Calculated properties

Al5Li3 (P2/m, monoclinic) by r2SCAN → mean distance from the Li site to its 12 nearest neighbours 2.830 Å